Computed values

Compound  Symmetry  Theory  Shear modulus [GPa]  Young's modulus [GPa]  Poisson ratio  Density [g/cm³]  Hydrostatic bulk modulus [GPa]  Universal anisotropy index  experiment
yttrium oxyfluoride  P2₁/c, monoclinic  DFT-r2SCAN  56.9  149  0.31  4.84  128  0.52  YOF (phase not stated): density 5.18 g/cm³